LAK on r2SCAN geometries predicts that an O atom (bonded to 4 Zn; 3.90 Å from the defect) at an O vacancy (charge +2; the missing O was bonded to 1 In and 3 Zn; nearest metals Zn at 2.1 Å, Zn at 2.1 Å, In at 2.5 Å, Zn at 2.8 Å and In at 3.3 Å) in amorphous oxide of In and Zn in the atomic ratio 1:3 (remark: such values missed their lab check; a learned potential made the glass) has a quadrupole coupling C_Q of ¹⁷O of -2.18 MHz.
LAK on r2SCAN geometries gives an O atom (bonded to 4 In; 3.18 Å from the defect) at an O vacancy holding one H (charge +1; as H on metal; the missing O was bonded to 1 In and 2 Zn; nearest metals Zn at 1.8 Å, Zn at 1.9 Å, In at 2.0 Å, In at 3.2 Å and In at 3.7 Å) in amorphous In-Zn oxide (In:Zn = 5:1) (remark: such values missed their lab check; a learned potential made the glass) a quadrupole coupling C_Q of ¹⁷O of -1.86 MHz.
HSE06 on r2SCAN geometries gives an O atom (bonded to 2 In and 1 Ga; 3.06 Å from the defect) at an O vacancy with one H 3.7 Å away (charge -1; as H on metal; the missing O was bonded to 4 In; the metals nearest to the vacant site are Ga at 1.7 Å, In at 1.7 Å, In at 1.8 Å, In at 3.2 Å and Zn at 3.6 Å) in amorphous In-Ga-Zn oxide (In:Ga:Zn = 4:1:1) (remark: such values missed their lab check; a learned potential made the glass; it may ionize in a larger cell; metals trap two of the electrons, and in HSE06 such forms are almost never as stable as charge +1; the sign means little, as η is near 1) a quadrupole coupling C_Q of ¹⁷O of -3.68 MHz.
LAK on r2SCAN geometries predicts that an O atom (bonded to 3 In; 3.32 Å from the defect) at an O vacancy (charge 0; the missing O was bonded to 2 In and 2 Zn; nearest metals In at 1.8 Å, Zn at 1.8 Å, Zn at 2.5 Å, In at 2.7 Å and Zn at 3.1 Å) in amorphous oxide of In and Zn in the atomic ratio 1:2 (remark: such values missed their lab check; a learned potential made the glass; the sign means little, as η is near 1) has a quadrupole coupling C_Q of ¹⁷O of 3.49 MHz.
r2SCAN gives an O atom (bonded to 1 In, 1 Ga and 2 Zn; 3.01 Å from the defect) at an O vacancy holding one H (charge -1; as H on metal; the missing O was bonded to 4 Zn; nearest metals Zn at 1.8 Å, Zn at 1.9 Å, Zn at 2.1 Å, Zn at 2.1 Å and Ga at 3.5 Å) in amorphous In-Ga-Zn oxide (In:Ga:Zn = 5:1:6) (remark: such values missed their lab check; a learned potential made the glass; it may ionize in a larger cell; metals trap two of the electrons, and in HSE06 such forms are almost never as stable as charge +1) a quadrupole coupling C_Q of ¹⁷O of 1.87 MHz and a field-gradient asymmetry η of 0.82.
LAK on r2SCAN geometries gives an O atom (bonded to 1 In and 2 Ga; to 1 In and 3 Ga without the defect; 2.80 Å from the defect) at an O vacancy with one H 3.6 Å away (charge -1; as H on metal; the missing O was bonded to 1 In and 2 Ga; the metals nearest to the vacant site are In at 1.5 Å, Ga at 1.7 Å, In at 2.5 Å, Ga at 3.0 Å and Ga at 3.3 Å) in amorphous oxide of In and Ga in the atomic ratio 1:2 (remark: such values missed their lab check; a learned potential made the glass; metals trap two of the electrons, and in HSE06 such forms are almost never as stable as charge +1) a quadrupole coupling C_Q of ¹⁷O of 3.81 MHz.
LAK on r2SCAN geometries predicts that an O atom (bonded to 3 In at 2.05 to 2.18 Å) in amorphous In-Ga-Zn oxide (In:Ga:Zn = 3:1:1) (defect-free, quenched sample 8) (remark: such values missed their lab check; a learned potential made the glass) has a quadrupole coupling C_Q of ¹⁷O of 4.70 MHz.
r2SCAN with semicore states gives an O atom (bonded to 1 In, 1 Ga and 2 Zn at 1.90 to 2.20 Å) in amorphous In-Ga-Zn oxide (In:Ga:Zn = 2:1:3) (defect-free, quenched sample 6) (remark: such values missed their lab check; a learned potential made the glass) a quadrupole coupling C_Q of ¹⁷O of 2.39 MHz.
r2SCAN predicts that an O atom (bonded to 2 In and 2 Zn; 3.62 Å from the defect) at interstitial H (charge +1; as a hydroxyl; nearest metals In at 2.6 Å, In at 2.6 Å, In at 2.7 Å, Zn at 2.8 Å and Zn at 2.9 Å) in amorphous oxide of In and Zn in the atomic ratio 2:1 (remark: such values missed their lab check; a learned potential made the glass) has a quadrupole coupling C_Q of ¹⁷O of 2.19 MHz and a field-gradient asymmetry η of 0.33.
r2SCAN with semicore states gives an O atom (bonded to 2 In and 1 Ga at 1.90 to 2.07 Å) in amorphous oxide of In and Ga in the atomic ratio 3:1 (quenched sample no. 8, free of defects) (remark: such values missed their lab check; a learned potential made the glass) a quadrupole coupling C_Q of ¹⁷O of 4.40 MHz.
LAK on r2SCAN geometries predicts that an O atom (bonded to 2 In and 1 Ga; 2.51 Å from the defect) at interstitial H (charge +1; as a hydroxyl; nearest metals Ga at 2.4 Å, In at 2.6 Å, Ga at 2.9 Å, In at 2.9 Å and In at 3.1 Å) in amorphous oxide of In and Ga in the atomic ratio 2:1 (remark: such values missed their lab check; a learned potential made the glass) has a quadrupole coupling C_Q of ¹⁷O of 3.90 MHz.
LAK on r2SCAN geometries gives an O atom (bonded to 1 In and 2 Ga; 2.62 Å from the defect) at interstitial H (charge -1; as H on metal; nearest metals In at 1.8 Å, Ga at 2.5 Å, Ga at 2.7 Å, Ga at 2.9 Å and Ga at 3.0 Å) in amorphous In-Ga oxide (In:Ga = 1:5) (remark: such values missed their lab check; a learned potential made the glass; usually not the lowest form at this charge) a quadrupole coupling C_Q of ¹⁷O of 4.97 MHz.